Computed values

compound & space group & case & theory & Seebeck coefficient α (no doping, 300 K, 1/τ ∝ DOS) [μV K⁻¹] \\
\hline
Sc8OsAu2 & C2/m & temperature: 300 & scattering in proportion to the density of states in r2SCAN with spin-orbit coupling & 21 \\